Calculated properties

FeSc2Si2 (space group Immm) by r²SCAN => formation energy per atom -0.7 eV per atom
GeF4 (germanium tetrafluoride) (space group I-43m), at 1 GPa by mBJ => median ħω of optical transitions 17.63 eV
CuSiF6 (space group P-31c) by SevenNet-0 (machine-learned potential) => minimum optical phonon frequency ω_min at the Γ point (imaginary modes negative) -49.84 1/cm
Mg2AgAl (space group P6_3/mmc) by r²SCAN => DOS near EF (about ±0.2 eV) 0.262 states/eV per atom
NbCo3NiAg (space group Cm), Cm order with 33% unlike pairs by MACE-MPA-0 (machine-learned potential) => volume 13 A^3/atom
Nb2MoRu4Ag (space group P4/mmm) by PBEsol => volume 15 A^3/atom
ordered Al4.5In1.5N (space group P-3m1) by PBEsol => volume 17 A^3/atom
Ti3Se (space group Cmcm) by PBEsol => DOS near EF (about ±0.2 eV) 0.792 states/eV per atom, G_VRH 64.37 GPa, Young's modulus (Voigt–Reuss–Hill average) 167.3 GPa, Poisson's ratio νH in the Hill approximation 0.299, longitudinal wave velocity of the polycrystalline aggregate 6.200 km/s, isotropic aggregate VS 3.318 km/s
Pd5P (space group C2/m) by MACE-MPA-0 (machine-learned potential) => formation energy per atom -0.3 eV per atom
Si (silicon) (space group C2/m) by DD-r²SCANH => calculated VBM–CBM gap 0.8 eV [lab value: Si (phase not stated): band gap 1.1 eV (indirect, bulk)]
SrAu2GeS4 (space group I222) by HSE06 => calculated VBM–CBM gap 1.4 eV
CrMn2Al5 (space group I4/mmm) by SevenNet-l3i5 (machine-learned potential) => bulk modulus B0 114 GPa
TaAgCu (space group P4/nmm), -0.5% uniaxial strain along [100] by r²SCAN => DOS near EF (about ±0.2 eV) 0.390 states/eV per atom, strain-induced change in total energy 0.245 meV atom⁻¹, uniaxial tensile stress (negative in compression) -1.054 GPa
ordered Si0.5Ge0.5C (space group P3m1), at 4 GPa by r²SCAN0 => calculated VBM–CBM gap 3.6 eV
CdZnGeSe4 (space group I-4), -4.5% biaxial strain in the (001) plane by MACE-MPA-0 (machine-learned potential) => strain-induced change in total energy 21.41 meV atom⁻¹, mean biaxial stress (tension positive) -3.027 GPa
Hf4NbS8Te2 (space group P3m1), -1% uniaxial strain along [11-20] by r²SCAN+rVV10 => unit cell dimension a 3.633 angstrom, unit-cell parameter c 30.60 angstrom, density 6.297 g/cc, average nearest-neighbor distance ⟨dNN⟩ 2.567 angstrom, minimum distance from Te to its nearest neighbors 2.821 angstrom, maximum distance from Te to its first-shell neighbors 2.870 angstrom